First-principles data

gas-phase protolysis Pt(CH3)2CpCl + HCl → Pt(CH3)CpCl2 + CH4 | transition-state theory with Eckart tunneling on ωB97M-V//ωB97X-D3(BJ) (remark: this method missed its lab check on rates) | decadic logarithm of the reaction rate constant in cm³ per molecule per second at 100 °C in the high-pressure limit: -32.5 | decadic logarithm of the reaction rate constant in cm³ per molecule per second at 200 °C in the high-pressure limit: -28.4 | decadic logarithm of the reaction rate constant in cm³ per molecule per second at 300 °C in the high-pressure limit: -25.8 | decadic logarithm of the reaction rate constant in cm³ per molecule per second at 400 °C in the high-pressure limit: -23.9
gas-phase reaction Hf(CH3O)(OH)3 + H2O → Hf(OH)4 + CH3OH | transition-state theory with Eckart tunneling on r2SCAN-D4//ωB97X-D3(BJ) (remark: the same calculation in ωB97M-V missed its lab check on rates; overstated, as the saddle lies below the reactants) | decadic logarithm of the reaction rate constant in cm³ per molecule per second at 100 °C in the high-pressure limit: -12.0 | decadic logarithm of the reaction rate constant in cm³ per molecule per second at 200 °C in the high-pressure limit: -12.5 | decadic logarithm of the reaction rate constant in cm³ per molecule per second at 300 °C in the high-pressure limit: -12.8 | decadic logarithm of the reaction rate constant in cm³ per molecule per second at 400 °C in the high-pressure limit: -12.9
the gas-phase abstraction Hf(CH3O)4 + CH3 → Hf(CH3O)3(HCHO) + CH4 | transition-state theory with Eckart tunneling on PBE0-D3(BJ)//ωB97X-D3(BJ) (remark: not checked against measurements) | decadic logarithm of the reaction rate constant in cm³ per molecule per second at 100 °C in the high-pressure limit: -15.8 | decadic logarithm of the reaction rate constant in cm³ per molecule per second at 200 °C in the high-pressure limit: -15.2 | decadic logarithm of the reaction rate constant in cm³ per molecule per second at 300 °C in the high-pressure limit: -14.7 | decadic logarithm of the reaction rate constant in cm³ per molecule per second at 400 °C in the high-pressure limit: -14.3
gas-phase reaction TiBr4 + CH3SH → Ti(CH3S)Br3 + HBr | transition-state theory with Eckart tunneling on PBE0-D3(BJ)//ωB97X-D3(BJ) (remark: the same calculation in ωB97M-V missed its lab check on rates) | decadic logarithm of the reaction rate constant in cm³ per molecule per second at 100 °C in the high-pressure limit: -22.4 | decadic logarithm of the reaction rate constant in cm³ per molecule per second at 200 °C in the high-pressure limit: -20.5 | decadic logarithm of the reaction rate constant in cm³ per molecule per second at 300 °C in the high-pressure limit: -19.3 | decadic logarithm of the reaction rate constant in cm³ per molecule per second at 400 °C in the high-pressure limit: -18.4
gas-phase protolysis Mo(CH2CHCH2)Cp(CO)2 + H2O2 → Mo(OOH)Cp(CO)2 + CH3CHCH2 | transition-state theory with Eckart tunneling on ωB97M-V//ωB97X-D3(BJ) (remark: this method missed its lab check on rates; part of the path wasn't followed, so the barrier may be higher) | decadic logarithm of the reaction rate constant in cm³ per molecule per second at 100 °C in the high-pressure limit: -27.1 | decadic logarithm of the reaction rate constant in cm³ per molecule per second at 200 °C in the high-pressure limit: -24.4 | decadic logarithm of the reaction rate constant in cm³ per molecule per second at 300 °C in the high-pressure limit: -22.6 | decadic logarithm of the reaction rate constant in cm³ per molecule per second at 400 °C in the high-pressure limit: -21.3
reaction WOF4 + HN(CH3)2 → WO(N(CH3)2)F3 + HF in the gas phase | transition-state theory with Eckart tunneling on PW6B95-D3(BJ)//ωB97X-D3(BJ) (remark: the same calculation in ωB97M-V missed its lab check on rates) | decadic logarithm of the reaction rate constant in cm³ per molecule per second at 100 °C in the high-pressure limit: -17.8 | decadic logarithm of the reaction rate constant in cm³ per molecule per second at 200 °C in the high-pressure limit: -16.9 | decadic logarithm of the reaction rate constant in cm³ per molecule per second at 300 °C in the high-pressure limit: -16.3 | decadic logarithm of the reaction rate constant in cm³ per molecule per second at 400 °C in the high-pressure limit: -15.9
MoOCl3 + SiF2 → MoO(SiClF2)Cl2 (insertion, gas phase) | transition-state theory with Eckart tunneling on CCSD(T)//ωB97X-D3(BJ) (remark: the same calculation in ωB97M-V missed its lab check on rates; in ωB97M-V at 300 °C it's limited by collisions, so only an upper bound; overstated, as the saddle lies below the reactants; may be far slower at low pressure; its basis overbinds saddles with such heavy atoms, so the barrier is probably too low) | decadic logarithm of the reaction rate constant in cm³ per molecule per second at 100 °C in the high-pressure limit: -9.5 | decadic logarithm of the reaction rate constant in cm³ per molecule per second at 200 °C in the high-pressure limit: -9.5 | decadic logarithm of the reaction rate constant in cm³ per molecule per second at 300 °C in the high-pressure limit: -9.4 | decadic logarithm of the reaction rate constant in cm³ per molecule per second at 400 °C in the high-pressure limit: -9.4
gas-phase proton-transfer ligand exchange between NiCl2 and CH3C(O)OH forming Ni(CH3C(O)O)Cl + HCl | transition-state theory with Eckart tunneling on PW6B95-D3(BJ)//ωB97X-D3(BJ) (remark: the same calculation in ωB97M-V missed its lab check on rates; overstated, as the saddle lies below the reactants) | decadic logarithm of the reaction rate constant in cm³ per molecule per second at 100 °C in the high-pressure limit: -9.9 | decadic logarithm of the reaction rate constant in cm³ per molecule per second at 200 °C in the high-pressure limit: -10.5 | decadic logarithm of the reaction rate constant in cm³ per molecule per second at 300 °C in the high-pressure limit: -10.9 | decadic logarithm of the reaction rate constant in cm³ per molecule per second at 400 °C in the high-pressure limit: -11.2
gas-phase reaction SiF4 + CH3CH2OH → SiF3OCH2CH3 + HF | transition-state theory with Eckart tunneling on CCSD(T)//ωB97X-D3(BJ) (remark: the same calculation in ωB97M-V missed its lab check on rates) | decadic logarithm of the reaction rate constant in cm³ per molecule per second at 100 °C in the high-pressure limit: -26.1 | decadic logarithm of the reaction rate constant in cm³ per molecule per second at 200 °C in the high-pressure limit: -23.6 | decadic logarithm of the reaction rate constant in cm³ per molecule per second at 300 °C in the high-pressure limit: -22.0 | decadic logarithm of the reaction rate constant in cm³ per molecule per second at 400 °C in the high-pressure limit: -20.8
gas-phase insertion TaH3Cp2 + SiF2 → TaH2(SiHF2)Cp2 | transition-state theory with Eckart tunneling on r2SCAN-D4//ωB97X-D3(BJ) (remark: the same calculation in ωB97M-V missed its lab check on rates; overstated, as the saddle lies below the reactants; may be far slower at low pressure) | decadic logarithm of the reaction rate constant in cm³ per molecule per second at 100 °C in the high-pressure limit: -10.6 | decadic logarithm of the reaction rate constant in cm³ per molecule per second at 200 °C in the high-pressure limit: -11.5 | decadic logarithm of the reaction rate constant in cm³ per molecule per second at 300 °C in the high-pressure limit: -12.1 | decadic logarithm of the reaction rate constant in cm³ per molecule per second at 400 °C in the high-pressure limit: -12.5
the gas-phase abstraction Zn(C2H5)2 + O → Zn(CH3CH)(C2H5) + OH | transition-state theory with Eckart tunneling on PW6B95-D3(BJ)//ωB97X-D3(BJ) (remark: in ωB97M-V at 300 °C it's limited by collisions, so only an upper bound; overstated, as the saddle lies below the reactants; the pair may be trapped as a complex) | decadic logarithm of the reaction rate constant in cm³ per molecule per second at 100 °C in the high-pressure limit: -9.2 | decadic logarithm of the reaction rate constant in cm³ per molecule per second at 200 °C in the high-pressure limit: -9.2 | decadic logarithm of the reaction rate constant in cm³ per molecule per second at 300 °C in the high-pressure limit: -9.1 | decadic logarithm of the reaction rate constant in cm³ per molecule per second at 400 °C in the high-pressure limit: -9.1
gas-phase reaction MoO2Cl2 + CH3CH2OH → MoO2(CH3CH2O)Cl + HCl | transition-state theory with Eckart tunneling on ωB97M-V//ωB97X-D3(BJ) (remark: this method missed its lab check on rates) | decadic logarithm of the reaction rate constant in cm³ per molecule per second at 100 °C in the high-pressure limit: -18.3 | decadic logarithm of the reaction rate constant in cm³ per molecule per second at 200 °C in the high-pressure limit: -17.6 | decadic logarithm of the reaction rate constant in cm³ per molecule per second at 300 °C in the high-pressure limit: -17.1 | decadic logarithm of the reaction rate constant in cm³ per molecule per second at 400 °C in the high-pressure limit: -16.8
the gas-phase ligand exchange WH2Br3 + SiH4 → WH3Br2 + SiH3Br | transition-state theory with Eckart tunneling on PW6B95-D3(BJ)//ωB97X-D3(BJ) (remark: not checked against measurements; strong spin-orbit coupling is left out) | decadic logarithm of the reaction rate constant in cm³ per molecule per second at 100 °C in the high-pressure limit: -22.1 | decadic logarithm of the reaction rate constant in cm³ per molecule per second at 200 °C in the high-pressure limit: -20.4 | decadic logarithm of the reaction rate constant in cm³ per molecule per second at 300 °C in the high-pressure limit: -19.2 | decadic logarithm of the reaction rate constant in cm³ per molecule per second at 400 °C in the high-pressure limit: -18.4
gas-phase reaction MoCl4 + CH3SH → Mo(CH3S)Cl3 + HCl | transition-state theory with Eckart tunneling on PBE0-D3(BJ)//ωB97X-D3(BJ) (remark: the same calculation in ωB97M-V missed its lab check on rates) | decadic logarithm of the reaction rate constant in cm³ per molecule per second at 100 °C in the high-pressure limit: -15.2 | decadic logarithm of the reaction rate constant in cm³ per molecule per second at 200 °C in the high-pressure limit: -14.9 | decadic logarithm of the reaction rate constant in cm³ per molecule per second at 300 °C in the high-pressure limit: -14.6 | decadic logarithm of the reaction rate constant in cm³ per molecule per second at 400 °C in the high-pressure limit: -14.4
gas-phase oxidative addition Ru(C2H5)Cp(CO) + HF → RuH(C2H5)CpF(CO) | transition-state theory with Eckart tunneling on PBE0-D3(BJ)//ωB97X-D3(BJ) (remark: the same calculation in ωB97M-V missed its lab check on rates; part of the path wasn't followed, so the barrier may be higher; may be far slower at low pressure) | decadic logarithm of the reaction rate constant in cm³ per molecule per second at 100 °C in the high-pressure limit: -25.0 | decadic logarithm of the reaction rate constant in cm³ per molecule per second at 200 °C in the high-pressure limit: -22.5 | decadic logarithm of the reaction rate constant in cm³ per molecule per second at 300 °C in the high-pressure limit: -20.8 | decadic logarithm of the reaction rate constant in cm³ per molecule per second at 400 °C in the high-pressure limit: -19.6
gas-phase reaction MoOCl4 + Si(CH3)(OSiH3)3 → Mo(OSi(OSiH3)3)(CH3)Cl4, second reactant: a molecular model of a methyl; surface modeled: a low-k organosilicate | transition-state theory with Eckart tunneling on ωB97M-V//ωB97X-D3(BJ) (ωB97X-V for some structures) (remark: not checked against measurements; a lower saddle may exist) | decadic logarithm of the reaction rate constant in cm³ per molecule per second at 100 °C in the high-pressure limit: -45.6 | decadic logarithm of the reaction rate constant in cm³ per molecule per second at 200 °C in the high-pressure limit: -39.4 | decadic logarithm of the reaction rate constant in cm³ per molecule per second at 300 °C in the high-pressure limit: -35.4 | decadic logarithm of the reaction rate constant in cm³ per molecule per second at 400 °C in the high-pressure limit: -32.5